Relaxed structures from a DFT study of C on Al's site next to F on O's site in Al2O3 (R-3c)

They can include metastable forms, forms that only their symmetry keeps from distorting, and reference structures, such as a clean host or a free molecule. Many lattices were held, and may come from another functional. Learned potentials proposed many of the starting structures, and made any amorphous part.

A supercell with the defect (75 Al, 1 C, 1 F and 113 O atoms, charge +1, net moment 1 μB), relaxed in HSE06:
190
Lattice="4.7596 10.9917 -4.3321 7.1393 -9.6178 -4.3321 -11.8989 -1.374 -4.3321" pbc="T T T"
Al 0 0.005 -11.063
Al 0.005 -2.75 -10.579
Al -2.383 1.387 -10.581
Al 2.385 1.371 -10.586
O -3.114 -5.384 -9.752
O -0.923 -4.122 -9.752
O 1.66 -2.862 -9.762
O -0.729 -1.257 -9.759
O 4.042 -1.254 -9.757
O -3.31 0.006 -9.753
O -3.118 2.877 -9.757
O -3.109 -2.859 -9.749
O 1.459 0 -9.749
O 6.231 0.007 -9.748
O -0.731 1.266 -9.745
O 4.037 1.262 -9.749
O 1.65 2.853 -9.75
O -0.919 4.121 -9.746
O -3.081 5.398 -9.738
Al -4.757 -5.488 -8.907
Al 0.009 -5.504 -8.921
Al -2.373 -1.374 -8.937
Al 2.38 -1.379 -8.913
Al 7.148 -1.367 -8.907
Al 0.004 2.745 -8.907
Al -4.765 2.756 -8.911
Al 4.756 2.752 -8.909
Al -2.344 6.882 -8.888
Al -4.766 -8.234 -8.411
Al -2.361 -4.12 -8.41
Al 2.394 -4.123 -8.437
Al -4.771 0.004 -8.437
Al -0.002 -0.01 -8.42
Al 4.758 0.004 -8.426
Al 9.525 0.014 -8.388
Al -2.366 4.126 -8.422
Al 2.381 4.127 -8.434
Al -4.746 8.233 -8.389
O -3.841 -9.622 -7.59
O -1.649 -8.368 -7.588
O -6.427 -8.335 -7.58
O -4.034 -6.758 -7.581
O 0.738 -6.776 -7.583
O -6.223 -5.489 -7.58
O -1.462 -5.538 -7.632
O 3.31 -5.496 -7.583
O 0.748 -4.273 -7.635
O -4.021 -4.233 -7.575
O 5.493 -4.234 -7.582
O -6.421 -2.645 -7.58
O -1.638 -2.609 -7.574
O 3.14 -2.626 -7.635
O 7.876 -2.633 -7.592
O -3.862 -1.385 -7.597
O 0.899 -1.379 -7.584
O 5.69 -1.367 -7.589
O 10.442 -1.371 -7.575
O -6.421 -0.121 -7.586
O -1.671 -0.103 -7.593
O 3.101 -0.105 -7.579
O 7.872 -0.104 -7.585
O -4.035 1.486 -7.589
O 0.724 1.482 -7.574
O 5.484 1.5 -7.583
O 10.24 1.506 -7.569
O -6.217 2.745 -7.591
O -1.454 2.75 -7.578
O 3.297 2.756 -7.574
O 8.047 2.775 -7.581
O -4.028 4.012 -7.598
O 0.738 4.015 -7.579
O 5.472 4.046 -7.578
O -6.41 5.606 -7.58
O -1.623 5.614 -7.585
O 3.123 5.636 -7.582
O -3.813 6.867 -7.572
O 1.019 6.912 -7.568
O -6.407 8.133 -7.577
O -1.618 8.133 -7.582
O -4.026 9.725 -7.583
Al -2.377 -6.878 -6.751
Al 4.759 -2.74 -6.752
Al -7.151 -6.854 -6.743
Al 2.382 -6.861 -6.738
Al -4.776 -2.767 -6.744
Al 0.063 -2.849 -6.694
Al 9.517 -2.751 -6.729
Al -7.141 1.369 -6.74
Al -2.385 1.382 -6.748
Al 2.372 1.377 -6.741
Al 7.136 1.387 -6.746
Al -4.751 5.491 -6.74
Al 0.017 5.501 -6.743
Al 4.723 5.48 -6.695
Al -2.367 9.613 -6.74
Al 2.376 -9.603 -6.253
Al -4.747 -5.505 -6.254
Al -0.01 -5.518 -6.284
Al 4.755 -5.48 -6.253
Al -7.124 -1.374 -6.256
Al -2.462 -1.366 -6.345
Al 2.379 -1.375 -6.284
Al 7.138 -1.372 -6.259
Al -4.758 2.742 -6.264
Al -0.002 2.749 -6.258
Al 4.749 2.741 -6.258
Al -9.52 2.745 -6.245
Al 2.36 6.826 -6.21
Al -2.367 6.869 -6.25
Al 7.189 6.88 -6.212
O -0.763 -4.058 -5.571
O 1.506 -2.735 -5.553
F -0.799 -1.351 -5.489
O 4.031 -9.712 -5.408
O 1.649 -8.114 -5.414
O 6.388 -8.109 -5.398
O -0.928 -6.883 -5.421
O 3.824 -6.843 -5.404
O -3.099 -5.615 -5.415
O 1.626 -5.574 -5.394
O 6.409 -5.602 -5.413
O -5.453 -4.008 -5.406
O 4.025 -3.997 -5.417
O -8.044 -2.748 -5.406
O -3.243 -2.73 -5.39
O 6.22 -2.744 -5.418
O -10.253 -1.508 -5.426
O -5.465 -1.493 -5.419
O 4.035 -1.483 -5.426
O -7.865 0.099 -5.416
O -3.104 0.106 -5.424
O 1.618 0.077 -5.38
O 6.407 0.118 -5.422
O -10.448 1.36 -5.42
O -5.676 1.364 -5.422
O -0.92 1.365 -5.406
O 3.822 1.361 -5.414
O -7.859 2.621 -5.428
O -3.104 2.631 -5.419
O 1.64 2.613 -5.4
O 6.401 2.644 -5.419
O -5.478 4.223 -5.436
O -0.726 4.231 -5.415
O 4.021 4.225 -5.406
O -3.289 5.486 -5.426
O 1.456 5.471 -5.405
O 6.199 5.522 -5.433
O 3.999 6.741 -5.375
O -0.706 6.761 -5.425
O 6.446 8.346 -5.373
O 1.683 8.363 -5.432
O 3.836 9.659 -5.368
Al 4.73 -8.217 -4.552
Al -2.265 -4.135 -4.648
Al 2.318 -4.016 -4.643
Al -9.514 -0.004 -4.568
Al -4.752 0 -4.574
Al 4.759 -0.012 -4.581
Al -2.374 4.12 -4.574
Al 2.375 4.096 -4.554
Al 4.762 8.242 -4.552
Al -0.009 0.022 -4.541
Al 2.357 -6.826 -4.093
Al 4.75 -2.754 -4.107
Al -4.711 -2.747 -4.09
Al -7.133 1.366 -4.094
Al -2.383 1.381 -4.097
Al 2.386 1.353 -4.089
Al -0.001 5.491 -4.087
Al 4.747 5.493 -4.062
O -6.2 -0.008 -3.253
O -1.431 -0.015 -3.25
O 3.026 -5.321 -3.234
O 0.729 -3.898 -3.202
O 3.081 -2.857 -3.248
O -1.364 -2.778 -3.219
O 0.642 -1.518 -3.218
O -3.988 -1.263 -3.246
O 3.282 -0.026 -3.244
O 0.733 1.176 -3.216
O -4.021 1.262 -3.245
O -1.644 2.85 -3.247
O 3.101 2.841 -3.247
O 0.919 4.103 -3.248
O 3.101 5.37 -3.238
C 0.003 -2.736 -2.986
Al 2.423 -1.393 -2.36
Al -2.377 -1.328 -2.356
Al -0.006 2.753 -2.395
Al -0.024 0.045 -1.836
